Simulation summary

GaZrNbO6 [I-4] | r²SCAN | theoretical density: 5.60 g/cm3 | ΔE vs. competing phases: 61 meV/atom | atomization energy per atom: 6.45 eV/atom